DFT results

| formula | case | method | remark | avg. phonon-defect scattering rate (ΔIFC only, f = 2 THz) [ns⁻¹] | avg. phonon-defect scattering rate (ΔIFC only, f = 3 THz) [ns⁻¹] | avg. phonon-defect scattering rate (ΔIFC only, f = 4 THz) [ns⁻¹] | avg. phonon-defect scattering rate (ΔIFC only, f = 6 THz) [ns⁻¹] | avg. phonon-defect scattering rate (ΔIFC only, f = 8 THz) [ns⁻¹] | avg. phonon-defect scattering rate (ΔIFC only, f = 12 THz) [ns⁻¹] |
|---|---|---|---|---|---|---|---|---|---|
| β-silicon carbide | Ta-on-C substitution (TaC), charge state +3, off-site Ta (interstitial–vacancy-like), free-carrier scattering neglected, defect concentration 1×10²⁰ cm⁻³ | PBEsol (partly with r2SCAN force constants) + T-matrix and Boltzmann transport | the same calculation in r2SCAN missed its lab check on dopants that give free carriers; the defect's scattering is probably a little low | 0.81 | 5.4 | 29 | 250 | 200 | 230 |